Within r2SCAN meta-GGA, PdO2 [P42/mnm] is found to have a mean atomic volume of 10.7 Å^3/atom.